First-principles data

| formula | space group | method | heat of formation [eV/atom] |
|---|---|---|---|
| Ni4CoO8 | C2/m | r2SCAN+U | -0.9 |
| Cs2TiSe4 | C2/m | r2SCAN+rVV10 | -1.3 |
| Ac2Ge2Te | R-3m | r2SCAN+D4 | -1.2 |
| MgSn2Bi2 | Cmc21 | DFT (r2SCAN) | 0.0 |
| ZnTa2O6 | Pbcn | hybrid DFT (HSE06) | -2.6 |
| SbPO4 | P21/m | r2SCAN+rVV10 | -2.1 |
| half-Heusler TiPtSn | - | r2SCAN+rVV10 | -0.9 |
| K2LiBO3 | C2 | DFT (r2SCAN) | -2.2 |
| TlLaF4 | P4/mmm | hybrid DFT (HSE06) | -3.5 |
| Ta3Si2 | P4/mbm | DFT (r2SCAN) | -0.6 |
| Mo12NiSi3 | Pmmm | DFT (r2SCAN) | -0.2 |
| MgBe2As2 | P-3m1 | hybrid DFT (HSE06) | -0.4 |
| Co2Be3 | Cmcm | DFT (r2SCAN) | -0.2 |
| Ag3SnTe3 | R-3 | DFT (r2SCAN) | -0.1 |
| Mg3CdO4 | Pm-3m | DFT (r2SCAN) | -2.4 |
| Co2Ga2Ge | P-3m1 | DFT (r2SCAN) | -0.1 |
| CsTe4 | P21/c | hybrid DFT (HSE06) | -0.5 |
| BaAs2O6 | C2/c | DFT (r2SCAN) | -1.9 |
| vacancy-ordered double perovskite Cs2TeCl6 | Fm-3m | DFT (r2SCAN) | -1.5 |
| full-Heusler Cu2MnIn | - | DFT (r2SCAN) | -0.1 |
| Cu2SiS3 | Cmc21 | DFT (r2SCAN) | -0.6 |
| CaNi6Si4 | P-6m2 | DFT (r2SCAN) | -0.6 |
| ZrSnTe | P4/nmm | r2SCAN+rVV10 | -0.8 |
| Ti3Se4 | P63/m | DFT (r2SCAN) | -1.4 |
| La4Ga2Sn5 | C2/m | DFT (r2SCAN) | -0.6 |
| BaCdO2 | Pnma | DFT (r2SCAN) | -2.1 |
| ZnIn2SnO6 | R3 | r2SCAN+rVV10 | -1.8 |
| ZrVO4 | P2/c | DFT (r2SCAN) | -3.2 |
| Y3Se3S | I4132 | DFT (r2SCAN) | -2.2 |
| Mg3Hg2Se5 | C2 | r2SCANh | -1.0 |
| Mn8Ge | Fmmm | DFT (r2SCAN) | 0.0 |
| Ag2TeS3 | Cc | r2SCAN+rVV10 | -0.1 |